Within DFT-PBEsol, SnGe3O8 in P2/m is found to have a calculated largest E_g near the Fermi energy of 1.191 eV and a calculated E_gap (HOMO-LUMO) of 1.191 eV. BaBiO3 (barium bismuthate) in No. 146 was studied in DFT-HSE06, where its calculated largest E_g near the Fermi energy equals 2.785 eV and its calculated E_gap (HOMO-LUMO) equals 2.785 eV.